Simulation summary

A Si dangling bond (backed by two O and one Si) (charge 0; spin moment 1 μB; 1.4 Å into the amorphous SiO2 from the interface; nearest its centre are Si at 0.0 Å, O at 1.6 Å and O at 1.7 Å) in a stack of SiO2/Si(111) interface was studied in PBEsol on HSE06 geometries (remark: atoms' shifts narrowly missed their lab check; one small model of the interface), where its defect-induced Si 2p BE shift in the initial-state approximation (one atom, 0.0 Å from the defect center) equals 0.26 eV, its defect-induced O 1s BE shift in the initial-state approximation (one atom, 1.6 Å from the defect center) equals 0.16 eV, its defect-induced O 1s BE shift in the initial-state approximation (one atom, 1.7 Å from the defect center) equals 0.19 eV, its defect-induced Si 2p BE shift in the initial-state approximation (one atom, 2.4 Å from the defect center) equals 0.15 eV, its defect-induced Si 2p BE shift in the initial-state approximation (one atom, 3.1 Å from the defect center) equals 0.07 eV and its defect-induced Si 2p BE shift in the initial-state approximation (one atom, 3.2 Å from the defect center) equals 0.05 eV.
Within DD-PBE0 on HSE06 geometries, a Mn–Ge defect pair (Mn_Ga–Ge_Ga) in wurtzite GaN [P6_3mc] (charge 0, spin 5/2, about C1 symmetry, nucleus: Ga with 4 N at 1.91 to 1.96 Å, 3.17 Å from the atom with the most spin) (remark: the isotropic part lacks core polarization) is found to have an A_iso(⁶⁹Ga) of 9.37 MHz and an axial hyperfine coupling constant b of ⁶⁹Ga (with A∥ = a + 2b) of 0.61 MHz.
Within r2SCAN+rVV10 with PBEsol's Born charges and ε∞, the perovskite compound LaLuO3 (film orientation (110), biaxial strain -2%, space group Pnma (No. 62), pseudocubic frame with a ≤ b, single domain, temperature 0 K, constant strain) (remark: not checked against measurements) is found to have a Tr(ε_static)/3 of 27.1, a static ε_r perpendicular to the film surface of 25.3, a static dielectric constant ε_0 in the a direction of 26.5, a total (electronic + ionic) dielectric constant along b of 26.5 and a static dielectric constant along c of 28.2.
Within ωB97M-V/SMD//B3LYP-D4, the aqueous reaction of HCl with GeF3-NHGe(OH)3 (a model cluster for the oxidised surface of germanium nitride) that breaks the Ge–N bond (explicit solvation by 3 extra waters, 1 molar etchant in preassociated form, associative channel) (remark: this method missed its lab check; rough, as its top isn't a saddle) is found to have a free energy of activation ΔG_act (25 °C, max. rise from reactants or any prior minimum) of 52.0 kJ/mol and a log10 of the per-bond transition state theory rate in s⁻¹ at 25 °C with 1 M preformed etchant complex of 3.7.
Within PBE0-D3(BJ)/SMD//B3LYP-D4, the aqueous scission of the silicon–nitrogen bond in Si(CH2SiH3)(OH)2-NHSiH3 (a molecular model for SiCN) by H3PO4 in the presence of H3O⁺ (explicit solvation by 3 extra waters, 1 molar etchant in preassociated form, associative channel) (remark: this method missed its lab check; ωB97M-V's Si-N barriers are far below those from measured etch rates) is found to have a free energy of activation ΔG_act (25 °C, max. rise from reactants or any prior minimum) of 39.7 kJ/mol and a log10 of the per-bond transition state theory rate in s⁻¹ at 25 °C with 1 M preformed etchant complex of 5.8.
Within HSE, Si on C's site next to vanadium (V, which isn't a vacancy) on Si's site in 4H-SiC [P63mc] (4H polytype, charge +2, spin 1/2, on the hexagonal site of C and the hexagonal site of Si, about Cs symmetry, nucleus: V with 4 C at 2.14 to 2.39 Å and 6 Si at 2.17 to 2.64 Å, part of the defect and with the most spin) (remark: transition-metal guests' couplings missed their lab check; the orbital term is left out, and may be large) is found to have a Fermi contact contribution to the ⁵¹V hyperfine coupling of -55.6 MHz and a dipolar ⁵¹V hyperfine coupling T (A∥ = a_iso + 2T) of -63.0 MHz.
The band of the skeletal bend at C bonded to three C and Ru (the higher in wavenumber of 2 such; 2 modes per cell) at the reacting site after the step Ru(EtCp)2 → C14H17Ru* + H* (Ru(EtCp)2 dissociates at a C-H bond of an ethyl's CH3) on uncovered (111) face of iridium (slab model with a cell area of 1.0 nm²) was studied in GGA-PBEsol (remark: such values missed their lab check in r2SCAN+rVV10; the product may have lower forms), where its intensity-weighted mean harmonic frequency equals 655 cm^-1.
A H–Se defect pair (H_i–Se_S) in 2H-MoS2 (polytype 2H, measured unit-cell dimensions, charge q = +1) was studied in r²SCAN, where its QTAIM charge of a single Mo atom 5.6 Å away from the defect centre equals 1.25 e.
Within r²SCAN, an In atom (bonded to 5 O and 1 H; to 5 O without the defect; 2.31 Å from the defect) at an O vacancy with one H 3.7 Å away (charge +1; as H on metal; the missing O was bonded to 3 In and 1 Zn; the metals nearest to the vacant site are Zn at 1.6 Å, In at 2.1 Å, In at 2.6 Å, Zn at 3.0 Å and In at 3.0 Å) in In-Ga-Zn oxide (amorphous, 5:1:3 metal atomic ratio) (remark: not checked against measurements; a learned potential made the glass; without the cell's charged background, about 0.2 eV higher per unit of positive charge; with the core hole its sign may differ) is found to have an initial-state chemical shift of the In 1s binding energy from its mean in the defect-free film of -0.02 eV and an initial-state In 1s core-level binding energy shift relative to the same atom in the defect-free structure of 0.01 eV.
Within r²SCAN, interstitial W in amorphous Si4O5N2 (q = +3, average of the lowest-energy sites of the cells) (remark: a learned potential made the glass) is found to have a Bader partial charge of tungsten of 1.69 e and a total magnetic moment of 2 μB.
A vacancy–Y defect pair (Vac_Al–Y_Al) in wurtzite AlN (charge 0, spin 3/2, about Cs symmetry, nucleus: Al with 4 N at 1.82 to 1.89 Å, 3.19 Å from the atom with the most spin, mean of 2 alike) was studied in PBEsol on HSE06 geometries (remark: the isotropic part lacks core polarization), where its ²⁷Al isotropic hyperfine coupling constant equals -6.75 MHz and its b(²⁷Al) = (A_∥ − A_iso)/2 equals 0.35 MHz.
An O atom (bonded to 2 In and 1 Zn; 2.57 Å from the defect) at an O vacancy with one H 2.2 Å away (charge -1; as H on metal; the missing O was bonded to 1 Ga and 2 Zn; the metals nearest to the vacant site are In at 1.6 Å, In at 1.8 Å, Ga at 2.5 Å, Zn at 2.6 Å and Zn at 3.2 Å) in In-Ga-Zn oxide (amorphous, 2:1:3 metal atomic ratio) was studied in r²SCAN (remark: not checked against measurements; a learned potential made the glass; the structure isn't a minimum in HSE06; metals trap two of the electrons, and in HSE06 such forms are almost never as stable as charge +1; includes a lasting rearrangement of the glass; without the cell's charged background, about 0.2 eV higher per unit of positive charge; with the core hole its sign may differ), where its initial-state chemical shift of the O 1s binding energy from its mean in the defect-free film equals -0.29 eV and its initial-state O 1s core-level binding energy shift relative to the same atom in the defect-free structure equals 0.10 eV.
Within r²SCAN, the monoclinic β polymorph of Ga2O3 (C2/m) with Ga-site P doping (site fraction 8.33%, dopant density 3.2×10²¹/cm³) (periodic array of neutral dopants, site beside 4 O, at the undoped r2SCAN lattice, second-lowest competing form, site symmetry m) (remark: not checked against measurements) is found to have an energy relative to the preferred form with site symmetry m of 1.11 eV, a mean nearest-neighbour distance of phosphorus of 1.560 Å, a min. NN distance of P of 1.552 Å, a longest bond length around P of 1.566 Å and a displacement of the P atom from its ideal lattice site of 0.04 Å.
Substitutional Ni on the Ge site in rutile GeO2 (spin-polarized, total moment 0 μB at charge state 0 and 1 μB at charge state -1) was studied in HSE (remark: such values missed their lab check), where its FWHM at 0 K of the luminescence from electron capture by a centre of charge 0 equals 0.64 eV.
Within HSE06 on r2SCAN geometries, a Zn atom (bonded to 5 O; 3.70 Å from the defect) at interstitial H (charge -1; as a hydroxyl; nearest metals Ga at 2.5 Å, Ga at 2.6 Å, In at 2.8 Å, Ga at 2.8 Å and Ga at 3.6 Å) in In-Ga-Zn oxide (amorphous, 1:4:1 metal atomic ratio) (remark: such values missed their lab check; a learned potential made the glass; metals trap two of the electrons, and in HSE06 such forms are almost never as stable as charge +1) is found to have a ⁶⁷Zn C_Q of -17.8 MHz.
Within LAK on r2SCAN geometries, a Ga atom (bonded to 4 O at 1.82 to 1.88 Å) (the 2nd highest in coupling of 3 such) in gallium zinc oxide (amorphous, 1 Ga per 1 Zn) (defect-free, melt-quenched sample 4) (remark: such values missed their lab check; a learned potential made the glass) is found to have a ⁷¹Ga QCC (C_Q) of 11.0 MHz.